Calculated properties

Task: estimate the r²SCAN+U result for Li2CuVO4 in Pc.
Answer: formation enthalpy -2.10 eV per atom

Task: estimate the r²SCAN+U result for NiCoScF7 in P2_1/c.
Answer: formation enthalpy -3.09 eV per atom

Q: What does r2SCAN give for TaZn3 in Fm-3m (without spin polarization)?
A: The formation enthalpy is 0.29 eV per atom.

Q: What does r2SCAN give for YMnCo4 in F-43m?
A: The formation enthalpy is -0.12 eV per atom.

Task: estimate the r²SCAN+rVV10 result for MgSO2 in P-1.
Answer: formation enthalpy -1.97 eV per atom

Task: estimate the r²SCAN+U result for NiGaF5 in P21212.
Answer: formation enthalpy -2.64 eV per atom

Q: What does r²SCAN+rVV10 give for NiAs-type RhBi?
A: The formation enthalpy is -0.20 eV per atom.

Task: estimate the r2SCAN result for SrAl3Ge2 in P-6m2.
Answer: formation enthalpy -0.21 eV per atom